Simulation summary

formula; space group; theory; density of states within about 0.2 eV of the Fermi level [states/eV per atom]; spin polarisation near the Fermi level [%]; largest spin moment on one atom [μB]
Ca2MnO3; Immm; r²SCAN+rVV10; 0.119; 3.24; 3.077